Relaxed structures from a DFT study of Al(Me-amd) adsorbed on Cu(111)

They can include metastable forms and reference structures, such as a clean host or a free molecule. Learned potentials proposed many of the starting structures, and made any amorphous part.

A slab (AlC4Cu64H9N2), relaxed in rev-vdW-DF2 with the first 32 atoms held:
80
Lattice="10.2041 0 0 -5.102 8.837 0 0 0 25" pbc="T T F"
Cu 1.276 0.736 6
Cu 3.826 0.736 6
Cu 6.378 0.736 6
Cu 8.929 0.736 6
Cu 0 2.946 6
Cu 2.551 2.946 6
Cu 5.102 2.946 6
Cu 7.653 2.946 6
Cu -1.276 5.155 6
Cu 1.275 5.155 6
Cu 3.826 5.155 6
Cu 6.378 5.155 6
Cu -2.551 7.364 6
Cu 0 7.364 6
Cu 2.551 7.364 6
Cu 5.102 7.364 6
Cu 0 0 8.083
Cu 2.551 0 8.083
Cu 5.102 0 8.083
Cu 7.653 0 8.083
Cu -1.276 2.209 8.083
Cu 1.275 2.209 8.083
Cu 3.826 2.209 8.083
Cu 6.378 2.209 8.083
Cu -2.551 4.418 8.083
Cu 0 4.418 8.083
Cu 2.551 4.418 8.083
Cu 5.102 4.418 8.083
Cu -3.827 6.628 8.083
Cu -1.276 6.628 8.083
Cu 1.276 6.628 8.083
Cu 3.826 6.628 8.083
Cu 2.515 1.488 10.106
Cu 5.069 1.498 10.148
Cu 1.242 3.697 10.149
Cu 3.798 3.702 10.147
Cu -0.028 1.491 10.154
Cu 7.622 1.494 10.159
Cu -1.305 3.699 10.164
Cu 6.343 3.703 10.162
Cu -2.586 5.912 10.16
Cu -0.035 5.909 10.155
Cu 2.52 5.91 10.158
Cu 5.071 5.912 10.156
Cu -3.86 8.121 10.156
Cu -1.314 8.119 10.152
Cu 1.242 8.12 10.158
Cu 3.796 8.12 10.161
Cu 1.215 0.745 12.23
Cu 3.801 0.761 12.192
Cu 6.341 0.758 12.223
Cu 8.886 0.757 12.229
Cu -0.032 2.964 12.246
Cu 2.523 2.983 12.184
Cu 5.059 2.968 12.246
Cu 7.614 2.969 12.227
Cu -1.314 5.178 12.227
Cu 1.236 5.179 12.219
Cu 3.79 5.182 12.227
Cu 6.338 5.178 12.231
Cu -2.592 7.391 12.238
Cu -0.038 7.385 12.221
Cu 2.51 7.385 12.23
Cu 5.059 7.381 12.232
Al 2.468 1.498 14.149
H 1.334 4.434 15.269
H -0.872 7.728 15.274
N 3.316 0.704 15.688
N 2.295 2.647 15.688
C 1.949 3.997 16.069
C -0.877 8.485 16.071
H 5.262 0.007 16.192
H 2.837 4.642 16.192
C 3.105 1.832 16.378
H 1.361 4.024 17.003
H -1.191 7.991 17.008
H 4.703 2.679 17.497
C 3.744 2.168 17.685
H 3.954 1.262 18.267
H 3.112 2.846 18.272

A slab (AlC4Cu64H9N2), relaxed in rev-vdW-DF2 with the first 32 atoms held:
80
Lattice="10.2041 0 0 -5.102 8.837 0 0 0 25" pbc="T T F"
Cu 1.276 0.736 6
Cu 3.826 0.736 6
Cu 6.378 0.736 6
Cu 8.929 0.736 6
Cu 0 2.946 6
Cu 2.551 2.946 6
Cu 5.102 2.946 6
Cu 7.653 2.946 6
Cu -1.276 5.155 6
Cu 1.275 5.155 6
Cu 3.826 5.155 6
Cu 6.378 5.155 6
Cu -2.551 7.364 6
Cu 0 7.364 6
Cu 2.551 7.364 6
Cu 5.102 7.364 6
Cu 0 0 8.083
Cu 2.551 0 8.083
Cu 5.102 0 8.083
Cu 7.653 0 8.083
Cu -1.276 2.209 8.083
Cu 1.275 2.209 8.083
Cu 3.826 2.209 8.083
Cu 6.378 2.209 8.083
Cu -2.551 4.418 8.083
Cu 0 4.418 8.083
Cu 2.551 4.418 8.083
Cu 5.102 4.418 8.083
Cu -3.827 6.628 8.083
Cu -1.276 6.628 8.083
Cu 1.276 6.628 8.083
Cu 3.826 6.628 8.083
Cu -0.034 1.495 10.148
Cu 7.618 1.492 10.135
Cu 1.242 3.702 10.15
Cu 2.515 5.91 10.149
Cu 1.241 8.121 10.136
Cu 3.797 8.117 10.124
Cu 2.519 1.492 10.158
Cu 5.075 1.488 10.157
Cu -1.311 3.701 10.162
Cu 3.794 3.7 10.158
Cu 6.345 3.698 10.162
Cu -2.583 5.91 10.161
Cu -0.034 5.912 10.162
Cu 5.068 5.913 10.165
Cu -3.862 8.119 10.165
Cu -1.306 8.12 10.162
Cu 1.239 0.762 12.224
Cu 3.784 0.76 12.229
Cu 6.322 0.768 12.241
Cu 8.906 0.761 12.186
Cu -0.037 2.972 12.223
Cu 2.509 2.97 12.227
Cu 5.06 2.97 12.229
Cu 7.614 2.961 12.239
Cu -1.314 5.177 12.235
Cu 1.234 5.173 12.224
Cu 3.786 5.174 12.224
Cu 6.34 5.178 12.228
Cu -2.59 7.385 12.228
Cu -0.033 7.39 12.239
Cu 2.518 7.372 12.189
Cu 5.054 7.392 12.251
Al 7.614 0.027 14.152
H -0.731 2.573 15.271
H 1.244 5.994 15.289
N 8.481 0.802 15.689
N 2.282 7.738 15.702
C -0.771 1.818 16.07
C 1.869 6.41 16.093
H 0.25 1.415 16.195
H 2.724 5.725 16.233
C 3.117 8.527 16.39
H -1.064 2.328 17.005
H 1.268 6.419 17.019
H 4.76 7.813 17.539
C 3.738 8.193 17.706
H 3.168 7.42 18.235
H 8.921 0.251 18.337

A slab (AlC4Cu64H9N2), relaxed in rev-vdW-DF2 with the first 32 atoms held:
80
Lattice="10.2041 0 0 -5.102 8.837 0 0 0 25" pbc="T T F"
Cu 1.276 0.736 6
Cu 3.826 0.736 6
Cu 6.378 0.736 6
Cu 8.929 0.736 6
Cu 0 2.946 6
Cu 2.551 2.946 6
Cu 5.102 2.946 6
Cu 7.653 2.946 6
Cu -1.276 5.155 6
Cu 1.275 5.155 6
Cu 3.826 5.155 6
Cu 6.378 5.155 6
Cu -2.551 7.364 6
Cu 0 7.364 6
Cu 2.551 7.364 6
Cu 5.102 7.364 6
Cu 0 0 8.083
Cu 2.551 0 8.083
Cu 5.102 0 8.083
Cu 7.653 0 8.083
Cu -1.276 2.209 8.083
Cu 1.275 2.209 8.083
Cu 3.826 2.209 8.083
Cu 6.378 2.209 8.083
Cu -2.551 4.418 8.083
Cu 0 4.418 8.083
Cu 2.551 4.418 8.083
Cu 5.102 4.418 8.083
Cu -3.827 6.628 8.083
Cu -1.276 6.628 8.083
Cu 1.276 6.628 8.083
Cu 3.826 6.628 8.083
Cu 5.067 1.489 10.126
Cu 7.623 1.494 10.13
Cu 6.349 3.701 10.134
Cu 1.241 8.119 10.149
Cu -0.036 1.494 10.165
Cu 2.521 1.491 10.163
Cu -1.31 3.704 10.153
Cu 1.242 3.702 10.159
Cu 3.797 3.701 10.15
Cu -2.583 5.91 10.161
Cu -0.034 5.911 10.153
Cu 2.518 5.91 10.155
Cu 5.072 5.909 10.161
Cu -3.859 8.119 10.161
Cu -1.309 8.121 10.163
Cu 3.793 8.124 10.165
Cu 6.329 0.747 12.188
Cu 1.238 0.758 12.226
Cu 3.794 0.762 12.246
Cu 8.882 0.766 12.246
Cu -0.033 2.972 12.229
Cu 2.512 2.971 12.225
Cu 5.051 2.965 12.202
Cu 7.641 2.983 12.217
Cu -1.309 5.185 12.231
Cu 1.239 5.181 12.228
Cu 3.788 5.178 12.22
Cu 6.342 5.172 12.234
Cu -2.59 7.388 12.233
Cu -0.039 7.383 12.229
Cu 2.512 7.386 12.222
Cu 5.064 7.387 12.229
Al 6.404 2.239 14.147
H 4.89 4.984 15.293
H 2.393 8.141 15.308
N 6.65 1.149 15.719
N 5.73 3.139 15.713
C 4.97 4.29 16.141
C 1.923 8.662 16.155
C 5.993 2.055 16.453
H 3.944 4.025 16.452
H 1.054 8.061 16.474
H 5.462 4.827 16.971
H 2.655 8.69 16.982
H 4.577 1.368 17.888
C 5.564 1.859 17.871
H 6.268 1.212 18.41
H 5.471 2.819 18.393

A slab (AlC4Cu64H9N2), relaxed in rev-vdW-DF2 with the first 32 atoms held:
80
Lattice="10.2041 0 0 -5.102 8.837 0 0 0 25" pbc="T T F"
Cu 1.276 0.736 6
Cu 3.826 0.736 6
Cu 6.378 0.736 6
Cu 8.929 0.736 6
Cu 0 2.946 6
Cu 2.551 2.946 6
Cu 5.102 2.946 6
Cu 7.653 2.946 6
Cu -1.276 5.155 6
Cu 1.275 5.155 6
Cu 3.826 5.155 6
Cu 6.378 5.155 6
Cu -2.551 7.364 6
Cu 0 7.364 6
Cu 2.551 7.364 6
Cu 5.102 7.364 6
Cu 0 0 8.083
Cu 2.551 0 8.083
Cu 5.102 0 8.083
Cu 7.653 0 8.083
Cu -1.276 2.209 8.083
Cu 1.275 2.209 8.083
Cu 3.826 2.209 8.083
Cu 6.378 2.209 8.083
Cu -2.551 4.418 8.083
Cu 0 4.418 8.083
Cu 2.551 4.418 8.083
Cu 5.102 4.418 8.083
Cu -3.827 6.628 8.083
Cu -1.276 6.628 8.083
Cu 1.276 6.628 8.083
Cu 3.826 6.628 8.083
Cu -1.309 3.707 10.149
Cu 6.341 3.697 10.107
Cu -2.58 5.911 10.147
Cu 5.068 5.906 10.149
Cu -0.034 1.492 10.158
Cu 2.52 1.492 10.161
Cu 5.069 1.494 10.156
Cu 7.614 1.492 10.152
Cu 1.244 3.703 10.159
Cu 3.798 3.701 10.154
Cu -0.034 5.912 10.162
Cu 2.522 5.908 10.164
Cu -3.858 8.119 10.158
Cu -1.307 8.121 10.156
Cu 1.24 8.121 10.16
Cu 3.791 8.119 10.155
Cu 1.235 0.757 12.23
Cu 3.783 0.753 12.232
Cu 6.336 0.763 12.237
Cu 8.89 0.757 12.221
Cu -0.037 2.968 12.223
Cu 2.508 2.967 12.229
Cu 5.041 2.954 12.23
Cu 7.627 2.971 12.194
Cu -1.318 5.177 12.246
Cu 1.236 5.178 12.227
Cu 3.795 5.173 12.248
Cu 6.349 5.192 12.184
Cu -2.588 7.391 12.227
Cu -0.04 7.387 12.231
Cu 2.512 7.387 12.227
Cu 5.062 7.388 12.219
Al 6.29 3.706 14.15
H 7.976 1.049 15.276
H 5.251 6.679 15.268
N 7.123 2.892 15.687
N 6.165 4.867 15.685
C 8.006 1.813 16.066
C 5.871 6.231 16.058
H -1.148 2.142 16.166
H -3.423 6.85 16.152
C 6.96 4.033 16.369
H 7.693 1.337 17.011
H 5.307 6.287 17.006
H -1.597 4.838 17.448
C 7.635 4.362 17.66
H 7.826 3.457 18.249
H 7.038 5.068 18.25

A slab (AlC4Cu64H9N2), relaxed in rev-vdW-DF2 with the first 32 atoms held:
80
Lattice="10.2041 0 0 -5.102 8.837 0 0 0 25" pbc="T T F"
Cu 1.276 0.736 6
Cu 3.826 0.736 6
Cu 6.378 0.736 6
Cu 8.929 0.736 6
Cu 0 2.946 6
Cu 2.551 2.946 6
Cu 5.102 2.946 6
Cu 7.653 2.946 6
Cu -1.276 5.155 6
Cu 1.275 5.155 6
Cu 3.826 5.155 6
Cu 6.378 5.155 6
Cu -2.551 7.364 6
Cu 0 7.364 6
Cu 2.551 7.364 6
Cu 5.102 7.364 6
Cu 0 0 8.083
Cu 2.551 0 8.083
Cu 5.102 0 8.083
Cu 7.653 0 8.083
Cu -1.276 2.209 8.083
Cu 1.275 2.209 8.083
Cu 3.826 2.209 8.083
Cu 6.378 2.209 8.083
Cu -2.551 4.418 8.083
Cu 0 4.418 8.083
Cu 2.551 4.418 8.083
Cu 5.102 4.418 8.083
Cu -3.827 6.628 8.083
Cu -1.276 6.628 8.083
Cu 1.276 6.628 8.083
Cu 3.826 6.628 8.083
Cu 5.067 1.488 10.106
Cu 7.62 1.497 10.15
Cu 6.348 3.701 10.148
Cu -0.032 1.493 10.16
Cu 2.521 1.492 10.151
Cu -1.31 3.702 10.162
Cu 1.246 3.699 10.164
Cu 3.793 3.696 10.15
Cu -2.583 5.911 10.156
Cu -0.035 5.911 10.16
Cu 2.516 5.91 10.156
Cu 5.071 5.91 10.158
Cu -3.858 8.119 10.161
Cu -1.309 8.12 10.153
Cu 1.237 8.121 10.154
Cu 3.793 8.12 10.159
Cu 3.762 0.744 12.217
Cu 1.232 0.757 12.228
Cu 6.351 0.762 12.2
Cu 8.891 0.758 12.224
Cu -0.039 2.969 12.226
Cu 2.52 2.962 12.248
Cu 5.074 2.981 12.189
Cu 7.611 2.968 12.247
Cu -1.315 5.178 12.231
Cu 1.237 5.177 12.227
Cu 3.787 5.178 12.221
Cu 6.34 5.181 12.227
Cu -2.595 7.38 12.232
Cu -0.042 7.39 12.236
Cu 2.512 7.385 12.223
Cu 5.061 7.384 12.23
Al 4.998 1.485 14.148
H 3.979 4.451 15.302
H 1.387 7.564 15.288
N 5.684 0.587 15.709
N 4.798 2.593 15.713
C 4.47 3.933 16.139
C 1.344 8.272 16.128
C 5.465 1.688 16.44
H 5.365 4.52 16.412
H 2.384 8.529 16.398
H 3.772 3.937 16.995
H 0.876 7.754 16.983
C 5.947 1.904 17.837
H 6.923 2.415 17.811
H 6.078 0.951 18.363
H 5.252 2.541 18.397
